With r²SCAN, we obtain for beryl (Be3Al2Si6O18) a bulk modulus B_0 of 186 GPa. In experiments on it, the bulk modulus is 181 GPa (beryl, 298 K, adiabatic, isotropic average).

Calculations on Zn2CdMg2S5 [P21, no. 4] with r²SCAN yield a bulk modulus B_0 of 67 GPa.